isolated Zn atom on suspended single-layer h-BN containing a hexavacancy (one hexagonal ring removed)
functional: RPBE on r2SCAN+rVV10 geometries
remark: the same calculation in r2SCAN+rVV10 missed its lab check
−ΔE_ads at the most stable site, relative to the free atom: 1.66 eV
ΔE_min (ref. adatom on pristine sheet): -1.76 eV

h-boron nitride (P63/mmc), Zn_i center
functional: r2SCAN+rVV10
net atomic charge of Zn from Bader analysis, defect charge state +2: 1.22 e
net atomic charge of Zn from Bader analysis, defect charge state +1: 0.68 e
net atomic charge of Zn from Bader analysis, defect charge state 0: 0.11 e
net atomic charge of Zn from Bader analysis, defect charge state -1: 0.09 e

AlHfAu2 (Fm-3m)
functional: r²SCAN
remark: the lattice has imaginary phonons at 295 K in one or more functionals
lattice parameter along the a axis: 6.573 Å
observed: a = 6.55 Å (Cu2AlMn type, from two-phase alloy of this nominal composition, X-ray powder diffraction)

solid Sr(C5Me5)2(thf)2, molecular solid, C2/c, 4 f.u. per primitive cell
functional: r2SCAN+rVV10//rev-vdW-DF2
remark: the same calculation in rev-vdW-DF2 missed its lab check on differences between like compounds
static sublimation energy without vibrational contributions: 188.6 kJ mol⁻¹
heat of sublimation at 298 K (approximated as static energy − 2RT): 183.6 kJ mol⁻¹

RuAl (Pm-3m), Mn migration by the vacancy mechanism, on Al's site, paired with a vacancy of Al, rich limits set by the pure elements or spontaneous vacancies, ignoring other compounds
functional: PBEsol on r2SCAN geometries
remark: the same calculation in r2SCAN missed its lab check; the vacancy wasn't relaxed in its final electronic state; diffusion in real samples may be far faster
activation energy for diffusion including vacancy formation in the ruthenium-rich limit: 6.75 eV
activation energy for diffusion including vacancy formation in the aluminum-rich limit: 8.00 eV

anatase TiO2 (101) (bulk I41/amd, free-standing slab, 4 cation layers), 2×1 in-plane cell, uptake of 5 H2O per face per 39 Å²
functional: PBEsol on r2SCAN+rVV10 geometries
remark: the same calculation in r2SCAN+rVV10 missed its lab check
surface energy γ (mean of both faces, relative to the crystal and free H2O at 0 K): -1.08 J m⁻²
ΔE_ads per H2O vs. the bare slab (exothermic if negative): -0.803 eV

the 180° domain wall on (11-20) in wurtzite GaN, the armchair inversion boundary
functional: r²SCAN
remark: not checked against measurements
domain wall energy: 374.6 mJ/m²
barrier to domain-wall propagation by one step, whole wall moving together: 315.4 mJ/m²
difference in polarization between the domains on either side of the wall: 267.2 μC cm⁻²

La5Pb3P (P63/mcm), r2SCAN structure
functional: LAK
remark: its Fermi surface is small, so slight doping could change this greatly
average carrier speed at the Fermi level: 2.00 ×10⁵ m/s

amorphous In-Ga-Zn-O (In:Ga:Zn = 1:2:1), O atom (bonded to 1 In and 2 Ga; 3.21 Å from the defect) at interstitial H (charge -1; as a hydroxyl; nearest metals Ga at 2.3 Å, In at 2.4 Å, Ga at 2.6 Å, Zn at 2.6 Å and In at 2.6 Å)
functional: HSE06 on r2SCAN geometries
remark: such values missed their lab check; a learned potential made the glass; metals trap two of the electrons, and in HSE06 such forms are almost never as stable as charge +1; includes a lasting rearrangement of the glass
¹⁷O quadrupolar coupling constant C_Q: 5.98 MHz

amorphous In-Ga-Zn oxide (In:Ga:Zn = 4:1:1), In atom (bonded to 5 O; to 6 O without the defect; 2.51 Å from the defect) at an O vacancy (charge +2; the missing O was bonded to 3 In and 1 Ga; nearest metals Ga at 2.1 Å, In at 2.5 Å, In at 2.5 Å, In at 2.6 Å and Zn at 2.8 Å)
functional: r²SCAN
remark: not checked against measurements; a learned potential made the glass; without the cell's charged background, about 0.2 eV higher per unit of positive charge; with the core hole its sign may differ
In 1s XPS binding energy shift (initial-state approximation) referenced to the mean of all In sites in the defect-free film: 0.35 eV
In 1s binding energy shift in the initial-state approximation, relative to the same atom without the defect: 0.47 eV

Co/Si-terminated CoSi(100) with adsorbed CN
functional: r2SCAN+rVV10//rev-vdW-DF2
remark: the same calculation in rev-vdW-DF2 missed its lab check; the slab's lower magnetic state isn't used
E_f [CH4(g)/NH3(g)/H2(g) reference]: 2.48 eV

amorphous In-Ga-Zn-O (In:Ga:Zn = 1:1:2), In atom (bonded to 5 O; to 6 O without the defect; 3.89 Å from the defect) at interstitial H (charge -1; as a hydroxyl; nearest metals Ga at 2.5 Å, In at 2.7 Å, Ga at 2.8 Å, In at 3.0 Å and Zn at 3.1 Å)
functional: r²SCAN
remark: such values missed their lab check, which had only other elements; a learned potential made the glass; the structure isn't a minimum in HSE06; metals trap two of the electrons, and in HSE06 such forms are almost never as stable as charge +1; includes a lasting rearrangement of the glass
quadrupole coupling constant C_Q of ¹¹⁵In: -172 MHz
quadrupolar asymmetry: 0.46

thermal atomic layer deposition of iridium on Ir(211) from Ir(MeCp)(chd) with N2H4 as the co-reactant, doses: 10 Pa for 2 s then 100 Pa for 10 s, with 5 s purges, chd: 1,3-cyclohexadiene
functional: a mean-field microkinetic model on r2SCAN+rVV10//rev-vdW-DF2 (worse than guessing on published processes)
remark: this model missed its lab check; every site acts as a step edge in the model; the precursor already loosens a ligand as it lands; the model has no sink for the precursor's carbon, so any that stays limits growth; self-limited growth, with solid C favoured; growth that counts as self-limited may still rise with the dose
net Ir GPC at 300 °C: 4.1 atoms/nm²

silicon-I, Sb_Si-As_Si, charge 0, atom: As with 3 Si at 2.35 to 2.36 Å, part of the defect
functional: PBEsol ΔSCF on r2SCAN geometries
remark: such values missed their lab check; one k-point can split like atoms by about 0.3 eV
ΔEB(As 3d) relative to As_Si (q = +1): -1.23 eV

SiI4 on am-HfO2 with a surface OH concentration of 6.7×10¹⁴ cm⁻², intact molecule, surface coverage 0.84 nm^-2
functional: r2SCAN+rVV10
remark: one small patch, and a learned potential made the glass; at best metastable, as a reacted form is lower in r2SCAN+rVV10
surface preparation energy (distortion to the adsorption geometry): 2.18 eV
E_def(adsorbate): 2.86 eV
interaction energy between the distorted adsorbate and distorted surface: -6.62 eV
adsorption energy contribution from nonlocal vdW correlation: -0.71 eV
zero-point energy change upon adsorption (ΔZPE): 0.02 eV
largest harmonic wavenumber of the adsorbed species: 644 cm⁻¹

Rh3La2Si5 (Ibam), r2SCAN cell and atomic positions, with b > a > c
functional: HSE06 + Boltzmann transport with a constant relaxation time
remark: the same calculation in r2SCAN missed its lab check on Hall coefficients for a constant mean free path
normal Hall coefficient at 295 K (low field along a, negative for n-type conduction): -1.92 ×10⁻¹⁰ m³/C
initial slope dρ_H/dB of the ordinary Hall resistivity for B ∥ b at 295 K (negative if electron-like): -4.85 ×10⁻¹⁰ m³/C
normal Hall coefficient at 295 K in a weak magnetic field parallel to c (negative for n-type conduction): -0.956 ×10⁻¹⁰ m³/C
directional mean of the ordinary Hall coefficient for ωcτ ≪ 1 at 295 K (RH < 0 for electrons): -2.58 ×10⁻¹⁰ m³/C

gas-phase dissociative electron attachment e⁻ + MoOCl(NEt2) → MoOCl + NEt2⁻
functional: PBE0-D3(BJ)//ωB97X-D3(BJ)
remark: not checked against measurements; a ground state's spin is unsure
thermodynamic energy threshold E_thr at 0 K: 2.72 eV

aqueous [Si(C4H3O6)(OH)3]²⁻, trigonal bipyramidal, singlet, ligand bound by 1 alcohol O and 1 carboxyl O, protonated at alcohol O; ligand, in any protonation state: L-tartrate
functional: ωB97M-V/SMD//B3LYP-D4 with 12 explicit outer waters
total IAO charge on the outer water molecules: -0.51 e

dissociation of adsorbed Ta(CH3O)3(NH3) to adsorbed Ta(CH3O)3 and NH3 on N-terminated ε-TaN(10-11)
functional: harmonic transition-state theory on optB88-vdW//rev-vdW-DF2
remark: the same calculation in rev-vdW-DF2 missed its lab check on barriers
log10(kf/s⁻¹) at 200 °C: 4.2
log10(kf/s⁻¹) at 300 °C: 5.9
log10(kf/s⁻¹) at 400 °C: 7.1
log10 of the reverse reaction rate per site in s⁻¹ at unit coverages and 300 °C: -2.8

6.25% Ce-substituted polar orthorhombic HfO2 (Pca21) with layer-by-layer dopant filling of adjacent cation planes normal to b, zero stress, Hf30Ce2O64 supercell, homogeneous switching via Pbcm with O atoms crossing the cation planes
functional: r2SCAN+rVV10
mean anion shift relative to the cation sublattice: 0.704 Å
average dynamical charge per anion along the switching path: -2.05 e

NiAl (Pm-3m), free-standing 3.04 nm thick (110) film, 15 atomic layers, with 8.6 O atoms/nm² adsorbed in an ordered layer on the top face
functional: r²SCAN
remark: this method missed its lab check on elements' work functions
average work function of the top and bottom surfaces: 5.26 eV

amorphous form of InGaZnO4, O atom (bonded to 1 Ga and 2 Zn; 2.98 Å from the defect) at an O vacancy holding one H (charge -1; as H on metal; the missing O was bonded to 2 In, 1 Ga and 1 Zn; nearest metals Zn at 1.6 Å, Ga at 2.2 Å, In at 2.4 Å, Ga at 3.1 Å and In at 3.3 Å)
functional: HSE06 on r2SCAN geometries
remark: such values missed their lab check; a learned potential made the glass; metals trap two of the electrons, and in HSE06 such forms are almost never as stable as charge +1
¹⁷O quadrupolar coupling constant C_Q: 5.38 MHz

gas-phase reaction Ru(acnac)2 → Ru(acnac) + acnac, acnac: 4-methylamino-3-penten-2-onato
functional: a collision-limit estimate on PBE0-D3(BJ)
remark: not checked against measurements
log₁₀ of the upper-bound high-pressure-limit rate coefficient in s⁻¹ at 200 °C: -26.2
log₁₀ of the upper-bound high-pressure-limit rate coefficient in s⁻¹ at 300 °C: -17.8
log₁₀ of the upper-bound high-pressure-limit rate coefficient in s⁻¹ at 400 °C: -12.0

rhenium monosilicide (ReSi) (P213)
functional: r²SCAN
lattice parameter along the a axis: 4.769 Å
observed: a = 4.775 Å (FeSi type)